DFT results

1. cubic HfZr₃Ru₄Sb₄ in #215: DFT (PBEsol) formation enthalpy -0.55 eV atom⁻¹
2. rhombohedral RhCo₄ in #166: DFT-LDA (remark: doubtful: it includes the strain energy of another functional's geometry) formation enthalpy 0.14 eV atom⁻¹
3. orthorhombic BeCdSe₂ in #31: r2SCAN meta-GGA formation enthalpy -0.79 eV atom⁻¹
4. hexagonal Pt₃Pd₃Ge₂Si in #174: r2SCAN+SOC (remark: doubtful: it includes the strain energy of another functional's geometry) formation enthalpy -0.55 eV atom⁻¹
5. tetragonal TmAgTe₂ in #113: MACE-MPA-0 (machine-learned potential) formation enthalpy -0.92 eV atom⁻¹
6. orthorhombic LaIrC₂ in #63: DFT (PBEsol) formation enthalpy -0.34 eV atom⁻¹
7. monoclinic Sn₂PtS₄Se₂ in #12: PET-MAD-S 1.6+D3(BJ) (machine-learned potential) formation enthalpy -0.55 eV atom⁻¹
8. hexagonal NaAuI₂ in #194: PET-OMAD-S (machine-learned potential) formation enthalpy -0.62 eV atom⁻¹
9. Mg2Zn3Te5 in I-4m2: PET-OMAD-S (machine-learned potential) formation enthalpy -0.56 eV atom⁻¹
10. orthorhombic BaLaIr₂Ge₆ in #38: optPBE-vdW formation enthalpy -0.63 eV atom⁻¹
11. In5Br3I2 in C2/m: DFT-LDA formation enthalpy -0.77 eV atom⁻¹
12. orthorhombic Ta₂WCO₂ in #38: DFT (PBEsol) formation enthalpy -0.96 eV atom⁻¹